Computed values

With PBEsol ΔSCF on r2SCAN+rVV10 geometries, we obtain for a Si atom (bonded to 3 C and Cl) of intact adsorbed SiMe3Cl on bare monoclinic-phase HfO2 (001) substrate (coverage 0.95 per nm²) (remark: not checked against measurements; the surface is metastable, as it has a lower form; at best metastable, as a reacted form is lower; a bond of the surface opens) a core-level Si 2p3/2 binding-energy shift (relative to Si bonded to 3 C and Cl in gaseous SiMe3Cl) of 0.52 eV.

With rev-vdW-DF2, we obtain for HfS2 (P-3m1) (1T polytype, in tension along [2-1-10], other stresses relaxed) a true tensile stress (at 1% tensile strain) of 1.32 GPa, a true tensile stress (at 2.5% tensile strain) of 3.17 GPa, a true tensile stress (at 5% tensile strain) of 5.95 GPa, a true tensile stress (at 7.5% tensile strain) of 8.39 GPa, a true tensile stress (at 10% tensile strain) of 10.5 GPa and a true tensile stress (at 12.5% tensile strain) of 12.5 GPa.

Calculations on gaseous Sc(NHMe)3 (name: tris(methylamido)scandium) with binary-encounter-Bethe (BEB) theory on G0W0 levels//ωB97X-D3(BJ) (remark: not checked against measurements) yield a total electron-impact ionization cross section at 10 eV of 0.814 Å², a total electron-impact ionization cross section at 12 eV of 2.06 Å², a total electron-impact ionization cross section at 15 eV of 4.44 Å², a total electron-impact ionization cross section at 20 eV of 9.29 Å², a total electron-impact ionization cross section at 30 eV of 15.9 Å² and a total electron-impact ionization cross section at 50 eV of 21.2 Å².

Calculations on the aqueous cleavage of the Sn-O bond of Sn(OH)3-OZn(OH)(H2O)2 (a cluster model of an oxide of In, Ga, Zn or Sn, such as IGZO or ITO) by H2O2 (keeping its O-O bond) (3 further explicit waters, etchant at 1 mol/L, a path on which the metal first binds the new group) with ωB97M-V/SMD//B3LYP-D4 (remark: this method missed its lab check; includes the metal's uptake of water; the metal may hold too few waters; forms with a further bridge, which can be much lower, were left out) yield an electronic energy of the reactant complex relative to the separated reactants of -175.3 kJ/mol, an electronic energy of the first transition state relative to the separated reactants (Sn-O forms) of -133.6 kJ/mol, an electronic energy of the first intermediate relative to the separated reactants (with the bond whole and a new group other than water on the metal) of -151.4 kJ/mol, an electronic energy of the second transition state relative to the separated reactants (2 H transfers) of -123.2 kJ/mol, an electronic energy of the second intermediate relative to the separated reactants (with the bond whole and a new group other than water on the metal) of -172.9 kJ/mol and an electronic energy of the third transition state relative to the separated reactants (Sn-O breaks) of -123.7 kJ/mol.

With RPBE//rev-vdW-DF2, we obtain for the reaction NiCp(NO)* → Ni(Cp)* + NO* on Al/Ni-terminated NiAl(110) precovered with 10.7 H per nm² (0.94 nm² cell) (remark: the barrier may be too high, as the path starts above the reactants' lowest state; the layer rearranges into a higher form than its reference, and a lower one may exist) an energy of the transition state relative to the gas-phase reactant of 0.79 eV and an energy of the transition state less that on the clean surface, both relative to the gas of 0.70 eV.

With RPBE at r2SCAN's lattice, we obtain for C on N's site next to a vacancy of B in BN (F-43m) (charge -2, C3v symmetry) a mean distance from C to 3 B neighbours (for the defect's C) of 1.554 Å.

Calculations on Hf–O bond cleavage in Hf(OH)2F-OHf(OH)3 (a cluster model of HfO2) by H3PO4 in aqueous solution (3 further explicit waters, etchant at 1 mol/L, a path on which the metal first binds the new group) with ωB97M-V/C-PCM//B3LYP-D4 (remark: this method missed its lab check; the metal has fewer neighbors than in many solids, so may react far more easily than its film; the metal may hold too few waters; ωB97M-V's barriers on metals are below measured ones; forms with a further bridge, which can be much lower, were left out) yield a Gibbs energy barrier at 25 °C (largest rise from the reactants or any minimum reached first) of 72.7 kJ/mol and a log10 of the Eyring rate per bond in s⁻¹ (25 °C, 1 mol/L of etchant) of 0.0.

Calculations on an Os dopant on a Si site (Os_Si) in beta-Si3N4 (charge +2, spin 1, about Cs symmetry, nucleus: Si with 4 N at 1.70 to 1.79 Å, 3.17 Å from the atom with the most spin) with PBEsol on HSE06 geometries (remark: the ground state is unsure) yield a net spin on the atom (in its Voronoi cell) of 0.006 electrons.